Relaxed structures from a DFT study of interstitial Na at the perfect screw dislocation in Si (Fd-3m)

They can include metastable forms and reference structures, such as a clean host or a free molecule. Learned potentials proposed many of the starting structures, and made any amorphous part.

The defect in the dipole's cell (NaSi576, net moment 0.3 μB), relaxed in r2SCAN:
577
Lattice="20.3435 -18.8596 1.9249 19.8426 18.8596 -1.9245 0 0 15.3992" pbc="T T T"
Si 28.889 9.824 -0.95
Si 13.287 8.958 -0.689
Si 26.653 9.086 -0.728
Si 13.28 6.603 -0.625
Si 15.505 9.768 -0.553
Si 24.411 13.014 -0.573
Si 17.763 5.875 -0.462
Si 24.432 5.932 -0.529
Si 19.98 6.684 -0.45
Si 19.973 9.04 -0.494
Si 22.194 9.847 -0.534
Si 15.508 12.126 -0.522
Si 22.189 12.205 -0.484
Si 17.725 12.931 -0.445
Si 17.79 3.521 -0.321
Si 17.704 15.286 -0.315
Si 19.914 16.105 -0.292
Si 13.571 -0.453 0.049
Si 15.736 0.363 -0.029
Si 39.062 0.386 0.009
Si 19.851 18.456 -0.044
Si 5.595 0.443 0.082
Si 28.807 0.566 0.307
Si 24.651 -3.499 0.394
Si 13.506 -2.811 0.36
Si 5.483 2.786 0.36
Si 34.528 3.47 0.4
Si 26.874 -2.688 0.538
Si 32.311 2.639 0.544
Si 11.32 -3.698 0.646
Si 7.716 3.507 0.609
Si 11.307 -6.017 0.721
Si 7.71 5.881 0.704
Si 29.146 -6.679 0.838
Si 30.008 6.7 0.873
Si 30.018 9.054 0.935
Si 9.054 -6.678 1.046
Si 9.925 6.647 1.05
Si 9.927 9.01 0.97
Si 31.367 -5.926 1.188
Si 27.752 6.044 1.191
Si 12.164 9.749 1.192
Si 25.541 9.859 1.244
Si 31.364 -3.556 1.287
Si 27.696 3.732 1.336
Si 14.411 5.839 1.345
Si 25.543 12.222 1.303
Si 6.763 -2.661 1.379
Si 12.204 2.676 1.35
Si 16.632 6.643 1.438
Si 23.318 6.713 1.407
Si 16.628 8.999 1.388
Si 23.315 9.07 1.374
Si 18.847 9.805 1.431
Si 14.385 12.906 1.391
Si 4.544 -3.484 1.501
Si 33.589 -2.809 1.527
Si 25.533 2.796 1.544
Si 14.425 3.482 1.492
Si 21.1 5.905 1.482
Si 18.841 12.16 1.474
Si 21.057 12.969 1.464
Si 10.286 -0.548 1.604
Si 18.913 2.735 1.637
Si 21.122 3.549 1.615
Si 21.03 15.322 1.604
Si 33.492 -0.463 1.819
Si 25.503 0.435 1.839
Si 23.337 -0.381 1.914
Si 2.197 0.417 1.907
Si 12.406 0.353 1.884
Si 18.991 0.385 1.902
Si 35.712 0.358 1.913
Si 16.784 -0.431 1.953
Si 6.674 -0.338 2.029
Si 19.157 -16.122 2.184
Si 21.367 -15.305 2.204
Si 21.28 -3.54 2.207
Si 16.835 -2.783 2.186
Si 21.346 -12.95 2.335
Si 19.09 -6.7 2.339
Si 21.309 -5.894 2.348
Si 14.622 -3.586 2.291
Si 23.491 -2.723 2.253
Si 35.66 2.701 2.273
Si 4.358 3.575 2.286
Si 16.882 -12.22 2.378
Si 23.565 -12.148 2.409
Si 16.875 -9.86 2.427
Si 23.565 -9.79 2.44
Si 19.098 -9.056 2.383
Si 14.634 -5.94 2.422
Si 14.657 -13.023 2.473
Si 25.791 -6.629 2.511
Si 10.155 -2.77 2.513
Si 12.415 -9.08 2.63
Si 25.785 -8.985 2.577
Si 12.418 -6.733 2.634
Si 28.042 -3.497 2.577
Si 31.155 3.49 2.573
Si 28.028 -5.866 2.699
Si 8.812 2.867 2.656
Si 31.153 5.855 2.707
Si 28.798 0.565 2.828
Si 8.709 0.561 2.932
Si 28.888 9.844 2.912
Si 7.934 -5.861 3.038
Si 11.059 5.845 3.042
Si 32.516 -6.762 3.11
Si 28.91 2.87 3.112
Si 7.946 -3.493 3.156
Si 30.251 -2.779 3.218
Si 11.06 3.48 3.183
Si 13.285 6.625 3.229
Si 26.647 6.742 3.172
Si 13.283 8.984 3.163
Si 26.656 9.095 3.153
Si 24.43 5.94 3.332
Si 15.506 9.775 3.297
Si 22.19 9.841 3.314
Si 15.503 12.132 3.327
Si 24.407 13.004 3.267
Si 34.717 -3.597 3.445
Si 17.755 5.868 3.386
Si 19.974 6.678 3.396
Si 19.97 9.034 3.354
Si 22.187 12.198 3.363
Si 17.721 12.937 3.406
Si 36.929 -2.789 3.55
Si 3.395 -2.716 3.482
Si 15.563 2.696 3.474
Si 17.777 3.512 3.524
Si 24.435 3.586 3.466
Si 17.698 15.293 3.538
Si 22.231 2.769 3.565
Si 19.907 16.107 3.563
Si 26.764 -0.343 3.714
Si 3.241 -0.377 3.822
Si 36.881 -0.436 3.787
Si 15.608 0.355 3.829
Si 22.289 0.419 3.827
Si 39.085 0.385 3.837
Si 19.834 18.457 3.831
Si 13.382 -0.459 3.932
Si 20.101 -0.403 3.856
Si 5.405 0.438 3.9
Si 32.502 0.359 3.857
Si 22.492 -16.093 4.103
Si 18.033 -15.344 4.143
Si 17.953 -3.569 4.126
Si 20.164 -2.754 4.103
Si 30.388 -0.556 4.127
Si 24.638 -3.489 4.239
Si 13.492 -2.802 4.21
Si 5.47 2.796 4.211
Si 18.007 -12.988 4.281
Si 24.686 -12.931 4.336
Si 20.227 -12.179 4.269
Si 20.221 -9.822 4.31
Si 15.756 -6.724 4.334
Si 22.439 -6.659 4.298
Si 17.974 -5.924 4.257
Si 34.52 3.49 4.257
Si 13.54 -12.237 4.442
Si 15.758 -9.081 4.367
Si 22.443 -9.018 4.35
Si 24.662 -5.852 4.393
Si 26.857 -2.67 4.355
Si 32.299 2.682 4.404
Si 26.909 -12.152 4.506
Si 13.539 -9.883 4.506
Si 26.911 -9.798 4.517
Si 11.259 -3.521 4.46
Si 7.655 3.683 4.495
Si 11.266 -5.894 4.559
Si 7.669 6.001 4.569
Si 29.15 -6.691 4.688
Si 30.016 6.66 4.696
Si 29.141 -9.049 4.764
Si 9.931 9.019 4.819
Si 30.018 9.023 4.771
Si 9.049 -6.655 4.908
Si 9.922 6.662 4.894
Si 31.403 -6.029 5.014
Si 27.797 5.9 5.038
Si 31.417 -3.709 5.083
Si 27.797 3.526 5.133
Si 12.163 9.761 5.062
Si 25.525 9.885 5.095
Si 6.772 -2.693 5.2
Si 12.214 2.647 5.228
Si 14.41 5.827 5.194
Si 16.628 8.997 5.236
Si 23.308 9.073 5.226
Si 25.528 12.237 5.159
Si 14.386 12.906 5.248
Si 4.551 -3.5 5.339
Si 14.434 3.466 5.347
Si 21.091 5.909 5.332
Si 16.631 6.638 5.289
Si 23.307 6.717 5.259
Si 18.849 9.804 5.28
Si 18.845 12.161 5.32
Si 21.064 12.973 5.312
Si 33.601 -2.817 5.373
Si 25.57 2.788 5.382
Si 21.04 15.329 5.45
Si 8.69 0.532 5.453
Si 18.9 2.736 5.484
Si 21.107 3.554 5.464
Si 33.667 -0.458 5.688
Si 6.57 -0.37 5.734
Si 18.969 0.384 5.729
Si 25.676 0.442 5.653
Si 16.78 -0.435 5.758
Si 23.454 -0.375 5.756
Si 2.197 0.415 5.807
Si 35.831 0.359 5.767
Si 12.303 0.323 5.878
Si 19.165 -16.126 6.029
Si 16.827 -2.785 6.026
Si 21.376 -15.314 6.05
Si 14.616 -3.594 6.136
Si 21.289 -3.531 6.061
Si 23.504 -2.717 6.109
Si 35.674 2.699 6.111
Si 4.355 3.574 6.142
Si 21.352 -12.958 6.183
Si 16.883 -12.21 6.229
Si 19.099 -9.05 6.235
Si 19.093 -6.694 6.192
Si 21.313 -5.888 6.2
Si 14.661 -13.013 6.33
Si 23.571 -12.156 6.259
Si 16.878 -9.853 6.279
Si 23.565 -9.8 6.289
Si 14.632 -5.947 6.263
Si 12.406 -9.085 6.449
Si 25.792 -9.02 6.42
Si 12.408 -6.728 6.435
Si 25.786 -6.658 6.354
Si 28.007 -3.51 6.394
Si 8.82 2.754 6.362
Si 31.125 3.488 6.44
Si 28.011 -5.876 6.54
Si 10.164 -2.88 6.507
Si 30.371 -0.587 6.642
Si 31.136 5.856 6.56
Si 28.889 9.821 6.748
Si 10.267 -0.575 6.783
Si 7.916 -5.854 6.899
Si 30.254 -2.895 6.918
Si 11.042 5.842 6.885
Si 32.513 -6.749 6.991
Si 7.915 -3.491 7.036
Si 11.028 3.475 7.005
Si 26.645 6.735 6.96
Si 13.287 8.958 7.008
Si 26.653 9.084 6.97
Si 28.913 2.764 7.059
Si 13.28 6.604 7.073
Si 15.505 9.767 7.146
Si 24.409 13.016 7.129
Si 17.762 5.875 7.239
Si 24.432 5.932 7.17
Si 19.972 9.04 7.207
Si 22.192 9.848 7.167
Si 15.507 12.125 7.176
Si 22.188 12.206 7.217
Si 34.716 -3.599 7.296
Si 3.414 -2.718 7.325
Si 15.58 2.704 7.334
Si 24.435 3.577 7.294
Si 19.978 6.684 7.251
Si 17.724 12.93 7.254
Si 36.924 -2.788 7.408
Si 22.227 2.767 7.4
Si 17.788 3.521 7.381
Si 17.703 15.285 7.385
Si 19.913 16.104 7.408
Si 32.396 0.322 7.557
Si 22.286 0.415 7.633
Si 13.571 -0.453 7.75
Si 3.371 -0.375 7.681
Si 20.081 -0.404 7.685
Si 26.653 -0.381 7.693
Si 36.877 -0.439 7.678
Si 15.736 0.363 7.672
Si 39.064 0.385 7.709
Si 19.85 18.455 7.656
Si 5.595 0.443 7.782
Si 20.156 -2.754 7.949
Si 28.772 0.533 7.925
Si 22.487 -16.092 7.964
Si 18.04 -15.339 7.987
Si 17.944 -3.565 7.973
Si 18.012 -12.985 8.127
Si 20.23 -12.179 8.115
Si 22.436 -6.666 8.147
Si 17.967 -5.921 8.107
Si 24.64 -3.511 8.09
Si 13.506 -2.811 8.061
Si 5.483 2.786 8.06
Si 34.522 3.473 8.092
Si 24.687 -12.931 8.195
Si 20.222 -9.824 8.157
Si 15.752 -9.08 8.218
Si 22.443 -9.022 8.198
Si 15.747 -6.723 8.185
Si 24.659 -5.869 8.238
Si 26.861 -2.707 8.225
Si 32.305 2.646 8.216
Si 13.525 -12.226 8.292
Si 11.32 -3.699 8.346
Si 7.716 3.507 8.309
Si 26.903 -12.134 8.404
Si 13.523 -9.862 8.353
Si 26.907 -9.784 8.395
Si 11.306 -6.017 8.421
Si 7.709 5.881 8.403
Si 29.145 -6.683 8.531
Si 30.013 6.677 8.55
Si 29.144 -9.045 8.615
Si 30.02 9.036 8.625
Si 9.054 -6.68 8.746
Si 9.925 6.647 8.749
Si 9.926 9.011 8.668
Si 31.37 -5.939 8.868
Si 31.378 -3.576 8.933
Si 27.713 3.697 8.898
Si 27.759 6.018 8.871
Si 12.163 9.749 8.889
Si 25.542 9.858 8.941
Si 14.409 5.841 9.046
Si 25.544 12.221 9.002
Si 6.762 -2.66 9.08
Si 12.203 2.677 9.05
Si 16.631 6.644 9.139
Si 23.319 6.712 9.106
Si 16.626 9 9.088
Si 23.316 9.069 9.074
Si 18.846 9.806 9.132
Si 14.384 12.904 9.09
Si 4.543 -3.482 9.202
Si 33.591 -2.811 9.222
Si 25.544 2.793 9.223
Si 14.424 3.484 9.193
Si 21.101 5.905 9.182
Si 18.839 12.16 9.174
Si 21.056 12.969 9.165
Si 10.285 -0.547 9.304
Si 18.914 2.735 9.339
Si 21.124 3.549 9.316
Si 21.029 15.322 9.305
Si 33.486 -0.463 9.496
Si 25.502 0.435 9.534
Si 23.337 -0.383 9.615
Si 2.196 0.417 9.608
Si 12.406 0.354 9.584
Si 18.99 0.385 9.605
Si 35.708 0.355 9.605
Si 16.783 -0.432 9.655
Si 6.674 -0.337 9.73
Si 19.157 -16.123 9.882
Si 21.367 -15.306 9.903
Si 21.28 -3.541 9.907
Si 16.834 -2.784 9.886
Si 21.345 -12.952 10.034
Si 19.089 -6.7 10.038
Si 21.308 -5.895 10.048
Si 14.621 -3.588 9.991
Si 23.491 -2.725 9.952
Si 35.659 2.699 9.96
Si 4.358 3.575 9.986
Si 16.88 -12.219 10.076
Si 23.563 -12.151 10.109
Si 16.874 -9.861 10.126
Si 23.562 -9.795 10.139
Si 19.097 -9.057 10.082
Si 14.633 -5.943 10.121
Si 14.656 -13.023 10.167
Si 25.783 -6.641 10.209
Si 10.155 -2.77 10.213
Si 12.413 -9.087 10.326
Si 25.782 -8.994 10.276
Si 12.417 -6.738 10.332
Si 28.016 -3.526 10.264
Si 31.146 3.488 10.254
Si 28.02 -5.888 10.396
Si 28.814 0.505 10.418
Si 8.811 2.867 10.356
Si 31.15 5.854 10.4
Si 8.709 0.562 10.632
Si 28.891 9.838 10.602
Si 7.934 -5.862 10.736
Si 28.869 2.871 10.713
Si 11.058 5.847 10.743
Si 32.515 -6.762 10.803
Si 26.66 9.086 10.844
Si 7.946 -3.494 10.855
Si 30.251 -2.905 10.874
Si 11.06 3.481 10.883
Si 13.284 6.629 10.93
Si 26.653 6.73 10.852
Si 13.28 8.99 10.865
Si 24.435 5.937 11.028
Si 15.505 9.776 10.997
Si 22.191 9.84 11.013
Si 15.501 12.132 11.028
Si 24.408 13.002 10.966
Si 34.716 -3.6 11.142
Si 17.756 5.868 11.086
Si 19.975 6.677 11.096
Si 19.97 9.033 11.054
Si 22.187 12.197 11.063
Si 17.719 12.938 11.106
Si 36.926 -2.79 11.249
Si 3.394 -2.716 11.183
Si 15.564 2.697 11.174
Si 17.779 3.512 11.225
Si 24.452 3.582 11.154
Si 17.695 15.294 11.238
Si 22.243 2.768 11.261
Si 19.906 16.107 11.263
Si 26.783 -0.351 11.397
Si 3.24 -0.377 11.523
Si 36.876 -0.437 11.483
Si 32.51 0.349 11.548
Si 15.607 0.355 11.529
Si 22.297 0.418 11.529
Si 39.081 0.383 11.535
Si 19.832 18.457 11.531
Si 13.382 -0.459 11.631
Si 20.106 -0.403 11.558
Si 5.405 0.439 11.601
Si 30.436 -0.718 11.688
Si 22.491 -16.094 11.803
Si 18.033 -15.344 11.84
Si 17.955 -3.569 11.826
Si 20.166 -2.754 11.804
Si 24.64 -3.492 11.937
Si 13.492 -2.803 11.909
Si 5.47 2.796 11.911
Si 18.006 -12.988 11.979
Si 24.685 -12.932 12.036
Si 20.226 -12.18 11.969
Si 20.22 -9.822 12.009
Si 15.756 -6.725 12.034
Si 22.439 -6.66 11.998
Si 17.975 -5.923 11.957
Si 34.545 3.497 11.955
Si 13.538 -12.239 12.137
Si 15.757 -9.082 12.066
Si 22.443 -9.019 12.05
Si 24.663 -5.855 12.092
Si 26.862 -2.676 12.053
Si 32.323 2.716 12.093
Si 26.909 -12.154 12.207
Si 13.538 -9.885 12.204
Si 26.909 -9.8 12.218
Si 11.259 -3.522 12.159
Si 7.655 3.683 12.196
Si 11.266 -5.896 12.256
Si 7.669 6.002 12.269
Si 29.147 -6.696 12.39
Si 30.02 6.671 12.389
Si 29.14 -9.053 12.465
Si 9.93 9.02 12.521
Si 30.019 9.032 12.468
Si 9.05 -6.66 12.604
Si 9.922 6.662 12.595
Si 31.406 -6.05 12.719
Si 27.8 5.925 12.733
Si 31.422 -3.734 12.791
Si 27.783 3.562 12.84
Si 12.162 9.764 12.769
Si 25.529 9.878 12.79
Si 6.772 -2.693 12.899
Na 29.808 1.512 12.869
Si 12.213 2.647 12.927
Si 14.409 5.828 12.893
Si 16.628 8.997 12.936
Si 23.311 9.071 12.924
Si 25.53 12.231 12.856
Si 4.551 -3.501 13.039
Si 14.433 3.467 13.046
Si 21.094 5.908 13.031
Si 16.631 6.639 12.989
Si 23.311 6.714 12.957
Si 18.849 9.805 12.979
Si 18.845 12.162 13.02
Si 14.386 12.907 12.95
Si 21.064 12.973 13.011
Si 33.601 -2.822 13.072
Si 25.571 2.789 13.084
Si 21.04 15.329 13.149
Si 8.69 0.531 13.153
Si 18.906 2.736 13.183
Si 21.116 3.553 13.161
Si 33.664 -0.463 13.39
Si 6.57 -0.37 13.434
Si 18.971 0.385 13.429
Si 25.707 0.443 13.352
Si 16.781 -0.435 13.457
Si 23.475 -0.372 13.455
Si 2.195 0.415 13.507
Si 35.83 0.356 13.466
Si 12.302 0.323 13.577
Si 19.162 -16.127 13.728
Si 21.374 -15.315 13.75
Si 16.828 -2.784 13.726
Si 14.617 -3.592 13.835
Si 21.295 -3.528 13.761
Si 23.513 -2.714 13.81
Si 35.676 2.695 13.818
Si 4.355 3.574 13.842
Si 21.35 -12.959 13.883
Si 16.885 -12.208 13.929
Si 19.101 -9.048 13.934
Si 19.096 -6.692 13.892
Si 21.316 -5.885 13.9
Si 14.661 -13.004 14.029
Si 23.57 -12.157 13.959
Si 16.879 -9.851 13.978
Si 23.563 -9.801 13.989
Si 14.634 -5.946 13.962
Si 12.409 -9.081 14.148
Si 25.79 -9.023 14.121
Si 12.409 -6.725 14.134
Si 25.782 -6.662 14.055
Si 27.993 -3.519 14.1
Si 8.82 2.753 14.062
Si 28.007 -5.883 14.243
Si 10.164 -2.881 14.206
Si 31.154 3.585 14.213
Si 31.143 5.93 14.276
Si 30.388 -0.669 14.438
Si 10.267 -0.576 14.482
Si 7.917 -5.857 14.595
Si 30.246 -2.959 14.64
Si 11.042 5.842 14.585
Si 32.511 -6.743 14.707
Si 7.916 -3.493 14.734
Si 11.028 3.475 14.705
Si 26.644 6.738 14.666
Si 28.882 2.889 14.888
Si 34.713 -3.598 15
Si 3.414 -2.718 15.024
Si 15.581 2.704 15.032
Si 24.441 3.578 15.001
Si 36.922 -2.787 15.109
Si 22.232 2.767 15.102
Si 32.406 0.309 15.272
Si 22.294 0.415 15.33
Si 3.371 -0.375 15.38
Si 20.086 -0.402 15.381
Si 26.688 -0.356 15.406
Si 36.875 -0.438 15.381
Si 20.159 -2.752 15.648
Si 22.486 -16.091 15.663
Si 18.042 -15.339 15.687
Si 17.947 -3.561 15.672
Si 18.012 -12.985 15.827
Si 20.23 -12.178 15.815
Si 22.441 -6.661 15.848
Si 17.97 -5.917 15.806
Si 24.687 -12.931 15.896
Si 20.223 -9.822 15.857
Si 15.759 -9.071 15.918
Si 22.445 -9.018 15.898
Si 15.751 -6.716 15.885
Si 24.665 -5.86 15.94
Si 13.542 -12.204 15.996
Si 26.903 -12.133 16.105
Si 13.531 -9.845 16.054
Si 26.908 -9.783 16.096
Si 29.144 -9.042 16.317
